DFT results

tetragonal AlAg6 (space group I4/mmm) / r²SCAN / density of electronic states g(E) within roughly 0.2 eV on either side of the Fermi level 0.251 states/eV per atom
Sc3PtGa2Al3 (space group P-62m), (10-10) surface, 11.5 Å film / HSE12 / density of electronic states g(E) within roughly 0.2 eV on either side of the Fermi level 0.385 states/eV per atom
tetragonal NbTiZrN3 (space group I4mm) / GGA-PBEsol / density of electronic states g(E) within roughly 0.2 eV on either side of the Fermi level 0.425 states/eV per atom / arithmetic mean of the Voigt and Reuss shear moduli 158.9 GPa / Young's modulus (Voigt–Reuss–Hill average) 402.1 GPa / c11 493.4 GPa / c12 275.2 GPa / c13 116.5 GPa
tetragonal Ba2O (space group P4/nmm) / DFT-LDA / density of electronic states g(E) within roughly 0.2 eV on either side of the Fermi level 0.685 states/eV per atom
tetragonal CoIr2Mo (space group I4/mmm), (100)-oriented surface, thickness t = 5.7 Å / r2SCAN+rVV10 / density of electronic states g(E) within roughly 0.2 eV on either side of the Fermi level 1.099 states/eV per atom / spin polarisation near the Fermi level -0.02 % / highest spin moment of any atom 2.070 μ_B
orthorhombic Y3AsS2 (space group Immm), (100)-oriented surface, thickness t = 5.9 Å / r2SCAN+rVV10 / density of electronic states g(E) within roughly 0.2 eV on either side of the Fermi level 0.350 states/eV per atom
tetragonal Ti4N5 (space group I4/m), (100)-oriented surface, thickness t = 9.9 Å / GGA-PBEsol / density of electronic states g(E) within roughly 0.2 eV on either side of the Fermi level 0.182 states/eV per atom
VTc (space group Pm-3m), (110) surface, 4.2 Å film / HSE / density of electronic states g(E) within roughly 0.2 eV on either side of the Fermi level 0.588 states/eV per atom
tetragonal Pt4RhV5 (space group P4/mmm), (110)-oriented surface, thickness t = 5.7 Å / optB88-vdW / density of electronic states g(E) within roughly 0.2 eV on either side of the Fermi level 1.154 states/eV per atom
Pt6Cu5As (space group Immm), (001) surface, 17.6 Å film / r²SCAN / density of electronic states g(E) within roughly 0.2 eV on either side of the Fermi level 0.439 states/eV per atom
Hf2Ti4In2C (space group I4/mmm), (101) surface, 19.6 Å film / r²SCAN / density of electronic states g(E) within roughly 0.2 eV on either side of the Fermi level 0.911 states/eV per atom
rhombohedral Ni2BaSi (space group R-3m), (11-20)-oriented surface, thickness t = 12.0 Å / r²SCAN / density of electronic states g(E) within roughly 0.2 eV on either side of the Fermi level 0.617 states/eV per atom
monoclinic Ni3Si4 (space group C2/m), (010)-oriented surface, thickness t = 5.4 Å / DFT-LDA / density of electronic states g(E) within roughly 0.2 eV on either side of the Fermi level 0.399 states/eV per atom
monoclinic BiSn3In (space group P21/m), (010)-oriented surface, thickness t = 8.0 Å / GGA-PBEsol (remark: doubtful: the cells may differ in a second way, such as a distortion that only some of them made, so their differences needn't come from the stated change) / density of electronic states g(E) within roughly 0.2 eV on either side of the Fermi level 0.390 states/eV per atom
CaAu3Zn3, (0001) film, about 10 Å thick (on the ordered crystal's own axes) / r²SCAN / density of electronic states g(E) within roughly 0.2 eV on either side of the Fermi level 0.332 states/eV per atom
TiTa5W6 (space group Immm), (001) surface, 6.8 Å film / HSE / density of electronic states g(E) within roughly 0.2 eV on either side of the Fermi level 0.802 states/eV per atom
Heusler AlPd2Sc (space group Fm-3m) / GGA-PBEsol / density of electronic states g(E) within roughly 0.2 eV on either side of the Fermi level 0.473 states/eV per atom / ⟨vF⟩ 6.365 10⁵ m/s
tetragonal PdNbTa (space group P4/nmm) / HSEsol+SOC / density of electronic states g(E) within roughly 0.2 eV on either side of the Fermi level 0.610 states/eV per atom
trigonal In2AgSc3 (space group P-3m1), (10-10)-oriented surface, thickness t = 8.5 Å / r2SCAN+rVV10 / density of electronic states g(E) within roughly 0.2 eV on either side of the Fermi level 0.921 states/eV per atom
tetragonal Pt3LaSb (space group I4mm), (100)-oriented surface, thickness t = 8.3 Å / r2SCAN+D3(BJ) / density of electronic states g(E) within roughly 0.2 eV on either side of the Fermi level 0.589 states/eV per atom
Ni4Pt5, slab model of the (001) surface, ~8 Å thick ({210} of the parent cubic lattice), outermost Ni replaced by Cu / HSE / density of electronic states g(E) within roughly 0.2 eV on either side of the Fermi level 0.517 states/eV per atom / spin polarisation near the Fermi level -26.58 % / highest spin moment of any atom 1.255 μ_B
BaZn2Sb2 (space group P4/nmm), (100) surface, 5.0 Å film / r²SCAN (remark: doubtful) / density of electronic states g(E) within roughly 0.2 eV on either side of the Fermi level 0.355 states/eV per atom
tetragonal Sn4AuPt (space group P4/mmm), (101)-oriented surface, thickness t = 7.6 Å / GGA-PBEsol (remark: doubtful) / density of electronic states g(E) within roughly 0.2 eV on either side of the Fermi level 0.398 states/eV per atom
monoclinic Ag3Au2Mg2 (space group C2/m) / GGA-PBEsol / density of electronic states g(E) within roughly 0.2 eV on either side of the Fermi level 0.261 states/eV per atom
NiCu4Al5 (space group P4/mmm), (110) surface, 8.3 Å film / DFT-LDA / density of electronic states g(E) within roughly 0.2 eV on either side of the Fermi level 0.285 states/eV per atom
hexagonal GaPdLa (space group P-62m), (10-10)-oriented surface, thickness t = 18.6 Å / MS-B86bl / density of electronic states g(E) within roughly 0.2 eV on either side of the Fermi level 0.682 states/eV per atom
WMoGe2Si2 (space group Amm2), (010) surface, 9.2 Å film / N12 (remark: doubtful) / density of electronic states g(E) within roughly 0.2 eV on either side of the Fermi level 0.498 states/eV per atom
V4AuAsN2 (space group P-6m2), (11-20) surface, 4.5 Å film / WC / density of electronic states g(E) within roughly 0.2 eV on either side of the Fermi level 0.899 states/eV per atom
Al2Y4O, slab model of the (100) surface, thickness ≈ 11 Å, indices referred to the ordered cell, Sc substituted for the outermost Y / GGA-PBEsol / density of electronic states g(E) within roughly 0.2 eV on either side of the Fermi level 0.852 states/eV per atom
rhombohedral Al3CuTi4 (space group R3m), (11-20)-oriented surface, thickness t = 4.3 Å / GGA-PBEsol / density of electronic states g(E) within roughly 0.2 eV on either side of the Fermi level 1.152 states/eV per atom
cubic ZnCoRhTi (space group F-43m), (110)-oriented surface, thickness t = 8.3 Å / HSE / density of electronic states g(E) within roughly 0.2 eV on either side of the Fermi level 0.395 states/eV per atom
Cr2SbTe6 (space group P-31m), (11-20) surface, 7.0 Å film / r²SCAN (remark: not the ground state) / density of electronic states g(E) within roughly 0.2 eV on either side of the Fermi level 0.429 states/eV per atom / spin polarisation near the Fermi level 92.07 % / highest spin moment of any atom 3.266 μ_B